Relaxed structures from a DFT study of the ligand transfer F* + SiHCl(CH3)2 → Cl* + SiHF(CH3)2, which hands Cl to a top Sn atom (originally bonded to 5 O and 1 F) on fluorinated rutile SnO2(110), with 9.3 F per nm²

They can include metastable forms and reference structures, such as a clean host or a free molecule. Learned potentials proposed many of the starting structures, and made any amorphous part.

A slab (C2ClF24H7O84SiSn48), relaxed in r2SCAN+rVV10 with the first 78 atoms held:
167
Lattice="11.7086 0 0 4.0184 10.9974 0 0 0 32.5" pbc="T T F"
F 2.622 1.834 6.001
F 5.241 3.667 6.001
F 7.865 5.499 6.001
F 10.487 7.33 6.001
F 13.108 9.16 6.001
F 4.019 10.996 6
F 7.162 0.92 6.77
F 9.783 2.751 6.77
F 12.404 4.586 6.769
F 3.317 6.419 6.77
F 5.939 8.251 6.77
F 8.559 10.085 6.769
Sn 11.705 0.003 7.896
Sn 2.618 1.837 7.897
Sn 5.239 3.67 7.898
Sn 7.86 5.502 7.898
Sn 10.481 7.336 7.897
Sn 13.102 9.168 7.897
O 9.626 0.187 8.003
O 4.697 1.655 8.011
O 12.247 2.02 8.004
O 7.318 3.487 8.01
O 3.159 3.853 8.006
O 9.939 5.321 8.011
O 5.781 5.686 8.006
O 12.56 7.154 8.012
O 8.402 7.519 8.005
O 3.473 8.987 8.01
O 11.023 9.352 8.005
O 6.094 10.82 8.011
Sn 5.851 0.004 8.1
Sn 8.472 1.837 8.101
Sn 11.093 3.67 8.098
Sn 13.714 5.503 8.1
Sn 4.627 7.336 8.1
Sn 7.248 9.169 8.099
O 7.161 0.921 9.353
O 9.782 2.755 9.352
O 12.402 4.587 9.352
O 3.316 6.42 9.352
O 5.937 8.254 9.352
O 8.558 10.087 9.352
O 11.704 0.006 9.982
O 2.617 1.838 9.983
O 5.239 3.671 9.983
O 7.86 5.503 9.983
O 10.481 7.336 9.983
O 13.102 9.17 9.983
Sn 1.308 0.92 11.277
Sn 3.929 2.753 11.277
Sn 6.55 4.586 11.278
Sn 9.171 6.419 11.278
Sn 11.792 8.252 11.277
Sn 14.413 10.085 11.277
O 9.217 0.772 11.363
Sn 7.162 0.921 11.416
O 5.106 1.071 11.364
O 11.839 2.604 11.364
Sn 9.783 2.753 11.415
O 7.727 2.903 11.363
O 2.751 4.437 11.364
Sn 12.404 4.586 11.414
O 10.348 4.736 11.364
O 5.373 6.27 11.362
Sn 3.317 6.42 11.415
O 12.969 6.569 11.362
O 7.994 8.103 11.363
Sn 5.938 8.252 11.415
O 3.882 8.402 11.363
O 10.614 9.936 11.362
Sn 8.559 10.085 11.415
O 6.503 10.235 11.362
O 11.706 0.004 12.594
O 2.618 1.837 12.595
O 5.239 3.671 12.595
O 7.86 5.504 12.595
O 10.482 7.336 12.595
O 13.102 9.169 12.594
O 7.161 0.921 13.455
O 9.783 2.754 13.455
O 12.402 4.587 13.453
O 3.316 6.421 13.453
O 5.938 8.254 13.453
O 8.559 10.086 13.454
Sn 11.705 0.005 14.632
Sn 2.617 1.838 14.629
Sn 5.241 3.672 14.635
Sn 7.859 5.502 14.636
Sn 10.481 7.337 14.631
Sn 13.102 9.169 14.631
O 9.649 0.154 14.686
O 4.673 1.689 14.692
O 12.27 1.987 14.683
O 7.296 3.521 14.683
O 3.184 3.82 14.687
O 9.916 5.354 14.691
O 5.804 5.654 14.681
O 12.537 7.187 14.686
O 8.425 7.484 14.687
O 3.45 9.02 14.686
O 11.047 9.319 14.685
O 6.071 10.852 14.686
Sn 5.851 0.005 14.773
Sn 8.472 1.837 14.772
Sn 11.093 3.67 14.773
Sn 13.714 5.503 14.767
Sn 4.628 7.337 14.768
Sn 7.249 9.169 14.771
O 7.163 0.921 16.067
O 9.783 2.754 16.068
O 12.408 4.585 16.066
O 3.316 6.42 16.061
O 5.938 8.251 16.066
O 8.56 10.081 16.066
O 11.704 0.006 16.696
O 2.61 1.838 16.691
O 5.246 3.68 16.699
O 7.852 5.502 16.703
O 10.481 7.34 16.694
O 13.102 9.169 16.696
Sn 1.306 0.92 17.95
Sn 3.928 2.749 17.931
Sn 9.174 6.419 17.942
Sn 11.792 8.254 17.948
Sn 14.411 10.088 17.945
O 9.238 0.739 18.046
O 5.08 1.096 18.03
O 11.864 2.571 18.046
O 2.78 4.409 18.049
Sn 6.549 4.59 17.978
O 10.333 4.769 18.045
O 12.945 6.602 18.042
O 3.857 8.436 18.04
O 10.638 9.903 18.049
O 6.479 10.268 18.042
O 7.705 2.939 18.052
O 5.39 6.24 18.051
Sn 3.313 6.424 18.14
O 8.014 8.069 18.051
Sn 7.159 0.924 18.153
Sn 9.783 2.755 18.154
Sn 12.407 4.584 18.151
Sn 5.937 8.255 18.151
Sn 8.559 10.083 18.151
F 11.704 0.001 19.279
F 2.621 1.838 19.274
F 5.234 3.624 19.272
F 7.89 5.505 19.281
F 10.484 7.335 19.277
F 13.105 9.168 19.279
F 3.285 6.458 20.047
F 7.151 0.922 20.05
F 9.8 2.747 20.051
F 12.439 4.586 20.053
F 5.912 8.273 20.053
F 8.548 10.091 20.05
H 5.834 5.557 20.761
H 3.138 4.384 21.507
H 4.354 3.112 21.812
C 3.966 4.075 22.149
Si 5.303 5.365 22.142
H 3.981 7.412 22.32
H 5.648 7.694 22.838
C 4.818 6.99 22.879
H 3.579 3.94 23.161
Cl 6.93 4.61 23.18
H 4.519 6.863 23.922

A slab (C2ClF24H7O84SiSn48), relaxed in r2SCAN+rVV10 with the first 78 atoms held:
167
Lattice="11.7086 0 0 4.0184 10.9974 0 0 0 32.5" pbc="T T F"
F 2.622 1.834 6.001
F 5.241 3.667 6.001
F 7.865 5.499 6.001
F 10.487 7.33 6.001
F 13.108 9.16 6.001
F 4.019 10.996 6
F 7.162 0.92 6.77
F 9.783 2.751 6.77
F 12.404 4.586 6.769
F 3.317 6.419 6.77
F 5.939 8.251 6.77
F 8.559 10.085 6.769
Sn 11.705 0.003 7.896
Sn 2.618 1.837 7.897
Sn 5.239 3.67 7.898
Sn 7.86 5.502 7.898
Sn 10.481 7.336 7.897
Sn 13.102 9.168 7.897
O 9.626 0.187 8.003
O 4.697 1.655 8.011
O 12.247 2.02 8.004
O 7.318 3.487 8.01
O 3.159 3.853 8.006
O 9.939 5.321 8.011
O 5.781 5.686 8.006
O 12.56 7.154 8.012
O 8.402 7.519 8.005
O 3.473 8.987 8.01
O 11.023 9.352 8.005
O 6.094 10.82 8.011
Sn 5.851 0.004 8.1
Sn 8.472 1.837 8.101
Sn 11.093 3.67 8.098
Sn 13.714 5.503 8.1
Sn 4.627 7.336 8.1
Sn 7.248 9.169 8.099
O 7.161 0.921 9.353
O 9.782 2.755 9.352
O 12.402 4.587 9.352
O 3.316 6.42 9.352
O 5.937 8.254 9.352
O 8.558 10.087 9.352
O 11.704 0.006 9.982
O 2.617 1.838 9.983
O 5.239 3.671 9.983
O 7.86 5.503 9.983
O 10.481 7.336 9.983
O 13.102 9.17 9.983
Sn 1.308 0.92 11.277
Sn 3.929 2.753 11.277
Sn 6.55 4.586 11.278
Sn 9.171 6.419 11.278
Sn 11.792 8.252 11.277
Sn 14.413 10.085 11.277
O 9.217 0.772 11.363
Sn 7.162 0.921 11.416
O 5.106 1.071 11.364
O 11.839 2.604 11.364
Sn 9.783 2.753 11.415
O 7.727 2.903 11.363
O 2.751 4.437 11.364
Sn 12.404 4.586 11.414
O 10.348 4.736 11.364
O 5.373 6.27 11.362
Sn 3.317 6.42 11.415
O 12.969 6.569 11.362
O 7.994 8.103 11.363
Sn 5.938 8.252 11.415
O 3.882 8.402 11.363
O 10.614 9.936 11.362
Sn 8.559 10.085 11.415
O 6.503 10.235 11.362
O 11.706 0.004 12.594
O 2.618 1.837 12.595
O 5.239 3.671 12.595
O 7.86 5.504 12.595
O 10.482 7.336 12.595
O 13.102 9.169 12.594
O 7.161 0.921 13.454
O 9.783 2.754 13.454
O 12.405 4.586 13.454
O 3.317 6.419 13.455
O 5.938 8.251 13.455
O 8.558 10.085 13.454
Sn 11.705 0.003 14.633
Sn 2.618 1.836 14.632
Sn 5.239 3.67 14.632
Sn 7.861 5.503 14.632
Sn 10.482 7.336 14.632
Sn 13.103 9.169 14.632
O 9.65 0.154 14.684
O 4.674 1.687 14.686
O 12.27 1.986 14.686
O 7.296 3.521 14.686
O 3.183 3.819 14.687
O 9.917 5.353 14.687
O 5.805 5.652 14.687
O 12.538 7.186 14.686
O 8.426 7.485 14.686
O 3.451 9.019 14.685
O 11.047 9.318 14.685
O 6.071 10.852 14.687
Sn 5.851 0.004 14.769
Sn 8.473 1.837 14.769
Sn 11.094 3.67 14.771
Sn 13.715 5.503 14.772
Sn 4.628 7.336 14.772
Sn 7.248 9.168 14.771
O 7.163 0.92 16.064
O 9.784 2.752 16.066
O 12.404 4.585 16.067
O 3.317 6.42 16.067
O 5.939 8.252 16.067
O 8.56 10.085 16.066
O 11.703 0.004 16.698
O 2.616 1.835 16.696
O 5.24 3.669 16.695
O 7.862 5.504 16.696
O 10.481 7.338 16.696
O 13.102 9.172 16.695
Sn 1.307 0.919 17.949
Sn 3.928 2.754 17.945
Sn 6.55 4.587 17.945
Sn 9.172 6.42 17.948
Sn 11.793 8.252 17.949
O 5.082 1.103 18.042
O 11.86 2.57 18.049
O 7.704 2.937 18.042
O 2.775 4.403 18.042
O 10.325 4.768 18.047
O 5.396 6.237 18.042
O 12.946 6.599 18.045
O 8.019 8.072 18.047
O 3.861 8.434 18.049
Sn 14.413 10.084 17.954
O 6.481 10.267 18.048
O 9.237 0.738 18.056
Sn 7.161 0.922 18.146
O 10.639 9.906 18.054
Sn 8.559 10.085 18.15
Sn 9.783 2.754 18.15
Sn 12.405 4.586 18.152
Sn 3.317 6.419 18.153
Sn 5.938 8.251 18.153
F 11.707 0.006 19.281
F 2.621 1.835 19.279
F 5.241 3.668 19.277
F 7.86 5.502 19.278
F 10.48 7.336 19.279
F 13.108 9.155 19.269
F 7.132 0.965 20.05
F 3.324 6.406 20.05
F 9.767 2.759 20.052
F 12.404 4.579 20.05
F 5.95 8.248 20.052
F 8.565 10.1 20.051
H 5.711 0.254 21.943
H 8.238 2.194 21.944
Cl 12.808 9.871 22.224
C 5.913 0.058 22.996
C 8.378 1.949 22.998
H 9.443 2.014 23.221
H 9.587 10.045 23.224
Si 7.717 0.258 23.359
H 5.333 0.759 23.602
H 7.856 2.693 23.605
H 12.03 10.869 24.766

A slab (C2ClF24H7O84SiSn48), relaxed in r2SCAN+rVV10 with the first 78 atoms held:
167
Lattice="11.7086 0 0 4.0184 10.9974 0 0 0 32.5" pbc="T T F"
F 2.622 1.834 6.001
F 5.241 3.667 6.001
F 7.865 5.499 6.001
F 10.487 7.33 6.001
F 13.108 9.16 6.001
F 4.019 10.996 6
F 7.162 0.92 6.77
F 9.783 2.751 6.77
F 12.404 4.586 6.769
F 3.317 6.419 6.77
F 5.939 8.251 6.77
F 8.559 10.085 6.769
Sn 11.705 0.003 7.896
Sn 2.618 1.837 7.897
Sn 5.239 3.67 7.898
Sn 7.86 5.502 7.898
Sn 10.481 7.336 7.897
Sn 13.102 9.168 7.897
O 9.626 0.187 8.003
O 4.697 1.655 8.011
O 12.247 2.02 8.004
O 7.318 3.487 8.01
O 3.159 3.853 8.006
O 9.939 5.321 8.011
O 5.781 5.686 8.006
O 12.56 7.154 8.012
O 8.402 7.519 8.005
O 3.473 8.987 8.01
O 11.023 9.352 8.005
O 6.094 10.82 8.011
Sn 5.851 0.004 8.1
Sn 8.472 1.837 8.101
Sn 11.093 3.67 8.098
Sn 13.714 5.503 8.1
Sn 4.627 7.336 8.1
Sn 7.248 9.169 8.099
O 7.161 0.921 9.353
O 9.782 2.755 9.352
O 12.402 4.587 9.352
O 3.316 6.42 9.352
O 5.937 8.254 9.352
O 8.558 10.087 9.352
O 11.704 0.006 9.982
O 2.617 1.838 9.983
O 5.239 3.671 9.983
O 7.86 5.503 9.983
O 10.481 7.336 9.983
O 13.102 9.17 9.983
Sn 1.308 0.92 11.277
Sn 3.929 2.753 11.277
Sn 6.55 4.586 11.278
Sn 9.171 6.419 11.278
Sn 11.792 8.252 11.277
Sn 14.413 10.085 11.277
O 9.217 0.772 11.363
Sn 7.162 0.921 11.416
O 5.106 1.071 11.364
O 11.839 2.604 11.364
Sn 9.783 2.753 11.415
O 7.727 2.903 11.363
O 2.751 4.437 11.364
Sn 12.404 4.586 11.414
O 10.348 4.736 11.364
O 5.373 6.27 11.362
Sn 3.317 6.42 11.415
O 12.969 6.569 11.362
O 7.994 8.103 11.363
Sn 5.938 8.252 11.415
O 3.882 8.402 11.363
O 10.614 9.936 11.362
Sn 8.559 10.085 11.415
O 6.503 10.235 11.362
O 11.706 0.004 12.594
O 2.618 1.837 12.595
O 5.239 3.671 12.595
O 7.86 5.504 12.595
O 10.482 7.336 12.595
O 13.102 9.169 12.594
O 7.161 0.922 13.453
O 9.784 2.755 13.453
O 12.404 4.586 13.454
O 3.318 6.419 13.454
O 5.937 8.253 13.454
O 8.556 10.085 13.453
Sn 11.706 0.004 14.63
Sn 2.618 1.837 14.632
Sn 5.239 3.67 14.632
Sn 7.86 5.503 14.63
Sn 10.483 7.337 14.636
Sn 13.101 9.167 14.635
O 9.649 0.153 14.687
O 4.674 1.688 14.686
O 12.271 1.987 14.684
O 7.295 3.52 14.684
O 3.183 3.819 14.686
O 9.916 5.354 14.689
O 5.804 5.652 14.685
O 12.538 7.185 14.681
O 8.426 7.485 14.688
O 3.449 9.02 14.689
O 11.046 9.32 14.679
O 6.072 10.852 14.685
Sn 5.85 0.003 14.768
Sn 8.473 1.837 14.768
Sn 11.094 3.671 14.772
Sn 13.715 5.503 14.772
Sn 4.626 7.336 14.773
Sn 7.248 9.168 14.773
O 7.162 0.919 16.061
O 9.783 2.752 16.064
O 12.404 4.588 16.068
O 3.315 6.42 16.068
O 5.937 8.253 16.066
O 8.561 10.085 16.067
O 11.709 0.008 16.692
O 2.618 1.838 16.696
O 5.239 3.669 16.696
O 7.856 5.501 16.692
O 10.489 7.343 16.699
O 13.092 9.163 16.699
Sn 1.309 0.922 17.948
Sn 3.928 2.755 17.947
Sn 6.548 4.587 17.949
Sn 9.168 6.418 17.934
Sn 14.415 10.086 17.934
O 9.238 0.741 18.044
O 5.083 1.103 18.042
O 11.861 2.57 18.046
O 7.703 2.937 18.042
O 2.774 4.404 18.047
O 10.323 4.764 18.039
O 5.397 6.238 18.045
O 8.014 8.072 18.044
Sn 11.792 8.251 17.981
O 3.861 8.434 18.038
O 6.482 10.269 18.046
Sn 7.16 0.923 18.139
Sn 9.783 2.754 18.15
O 12.946 6.601 18.056
O 10.639 9.905 18.061
Sn 12.403 4.586 18.155
Sn 3.317 6.42 18.155
Sn 5.937 8.253 18.152
Sn 8.559 10.084 18.154
F 11.708 0.005 19.273
F 2.62 1.839 19.28
F 5.241 3.664 19.281
F 7.86 5.502 19.274
F 10.453 7.318 19.271
F 13.128 9.184 19.27
F 7.153 0.941 20.044
F 9.772 2.74 20.051
F 12.399 4.573 20.053
F 3.334 6.412 20.052
F 5.932 8.266 20.051
F 8.567 10.104 20.056
H 9.211 0.192 21.029
Cl 11.874 8.077 21.837
H 14.453 10.124 21.785
C 13.599 10.779 21.969
H 10.189 10.893 21.999
H 9.922 0.624 22.576
Si 12.246 9.863 22.855
C 10.65 10.789 22.982
H 6.803 0.793 23.385
H 9.95 10.268 23.637
H 12.731 9.422 24.187
